Simulation summary

Q: What does WC give for a (101) slab of scheelite-type CaWO4 (slab thickness = 14.2 Å)?
A: The electron affinity is 2.1 eV.

Q: What does PBEsol+D3 give for the (010) surface of CuAlSTe [Cc] (15.9 Å film)?
A: The electron affinity is 4.0 eV.

Q: What does DFT (LDA) give for the (001) surface of GaAlP2 [P21/m] (19.3 Å film)?
A: The electron affinity is 4.2 eV.

Q: What does PBEsol+D3(BJ) give for a (100) slab of CsAgSe4 [P2_12_12_1, orthorhombic] (slab thickness = 8.6 Å)?
A: The electron affinity is 3.6 eV.

Q: What does hybrid DFT (HSE06) give for a (010) slab of Eu2CN2Cl2 [C2/m, monoclinic] (slab thickness = 10.3 Å)?
A: The electron affinity is 1.3 eV.

Task: estimate the DFT (r2SCAN) result for a (001) slab of Al2V2O7 [C2/c, monoclinic] (slab thickness = 14.5 Å).
Answer: electron affinity 5.0 eV

Q: What does hybrid DFT (HSE06) give for the (100) surface of LaVO4 [P4/nbm] (8.6 Å film)?
A: The electron affinity is 3.5 eV.

Task: estimate the DFT (PBEsol) result for a (110)-oriented film of ZrO2 (with a thickness of about 7 Å).
Answer: electron affinity 2.2 eV

Task: estimate the hybrid DFT (HSE06) result for V_Ga^{×} (next to 1 In, 2 Se and 1 Te) in a sheet of In2GaTeSe2 (36-atom supercell) (remark: doubtful).
Answer: electron affinity 5.7 eV

Q: What does SCAN give for a freestanding sheet of SrO4Cl2?
A: The electron affinity is 1.6 eV.

Task: estimate the DFT (r2SCAN) result for a (100) slab of Cd5Se4Te [I-4, tetragonal] (slab thickness = 14.6 Å).
Answer: electron affinity 4.7 eV

Q: What does hybrid DFT (HSE06) give for the (010) surface of EuCl2 [Pnma] (4.4 Å film)?
A: The electron affinity is 1.9 eV.

Task: estimate the DFT (r2SCAN) result for a (11-20) slab of CdAlSbS [R3m, rhombohedral] (slab thickness = 4.3 Å).
Answer: electron affinity 3.2 eV

Task: estimate the hybrid DFT (HSE06) result for a (010) slab of CdGa4Bi4S [R3m, rhombohedral] (slab thickness = 8.9 Å).
Answer: electron affinity 3.6 eV

Q: What does DFT (PBEsol) give for a (100) slab of SrAu2SnS4 [I222, orthorhombic] (slab thickness = 6.5 Å)?
A: The electron affinity is 3.7 eV.

Task: estimate the DFT (r2SCAN) result for the (100) surface of Cd2HgS3 [Cmc21] (6.2 Å film).
Answer: electron affinity 4.1 eV

Task: estimate the HISS result for a (110) film of BaInTaO5 (about 11 Å thick (on the ordered crystal's own axes), with Ca for the outermost Ba).
Answer: electron affinity 3.0 eV

Q: What does DFT (LDA) give for the (100) surface of TaWO4 [Pmn21] (5.5 Å film)?
A: The electron affinity is 4.2 eV.

Q: What does hybrid DFT (HSE06) give for Si_Al^{×} in a sheet of AlPSiS (48-atom supercell) (remark: doubtful)?
A: The electron affinity is 4.2 eV.

Q: What does hybrid DFT (HSE06) give for a (110) slab of Ga2V2O7 [C2/m, monoclinic] (slab thickness = 14.6 Å) (remark: doubtful: the cells may be in different spin or electronic states, so their differences needn't come from the stated change)?
A: The electron affinity is 4.6 eV.

Q: What does DFT (LDA) give for a (11-20) slab of CaAg2Se2 [P-3m1, trigonal] (slab thickness = 8.6 Å)?
A: The electron affinity is 4.2 eV.

Q: What does r2SCAN+D3(BJ)-ATM give for a (101) slab of Cs2TeI4 [I4/mmm, tetragonal] (slab thickness = 19.3 Å)?
A: The electron affinity is 3.3 eV.

Q: What does DFT (PBEsol) give for a sheet of CuF3?
A: The electron affinity is 8.5 eV.

Task: estimate the DFT (PBEsol) result for a (100) slab of AgTlI2 [I4/mcm, tetragonal] (slab thickness = 8.2 Å).
Answer: electron affinity 4.3 eV

Task: estimate the HISS result for a (001) slab of Ca2PN3 [Cmce, orthorhombic] (slab thickness = 16.8 Å).
Answer: electron affinity 1.2 eV

Q: What does MS-PBEl give for the (110) surface of HfWO4 [I41md] (9.6 Å film)?
A: The electron affinity is 4.0 eV.

Q: What does hybrid DFT (HSE06) give for a (100) slab of CdSn4Te5 [I4/m, tetragonal] (slab thickness = 9.8 Å)?
A: The electron affinity is 3.9 eV.

Task: estimate the DFT (r2SCAN) result for a (001) slab of LaAsP [P2_1/c, monoclinic] (slab thickness = 10.1 Å).
Answer: electron affinity 3.2 eV

Task: estimate the r2SCAN+rVV10 result for a (110) slab of Cs2NaFeCl6 double perovskite [Fm-3m, cubic] (slab thickness = 10.9 Å).
Answer: electron affinity 5.5 eV

Q: What does DFT (PBEsol) give for the (010) surface of CsCuAs [C2/m] (4.1 Å film)?
A: The electron affinity is 2.8 eV.

Task: estimate the DFT (LDA) result for a (010) slab of Ag2HgSiSe3Te [Cm, monoclinic] (slab thickness = 16.7 Å).
Answer: electron affinity 5.2 eV

Q: What does DFT (PBEsol) give for a (001) slab of orthorhombic perovskite YInO3 (slab thickness = 5.5 Å)?
A: The electron affinity is 4.0 eV.